- monoclinic Mg8C8GeN15 (space group C2/m), distant dopant pair: PET-OMat-S (machine-learned potential) interaction energy of the pair (negative for attraction) 0.017 eV
- rhombohedral Sr2TlInI6 (space group R3), neutral iodine vacancy (site 1 of 2), 30-atom supercell: HSE06 calculated widest gap near the Fermi level 1.959 eV, calculated gap between filled and empty levels 0.885 eV, net spin moment of the cell 1 μB, largest spin moment on one atom 0.119 μB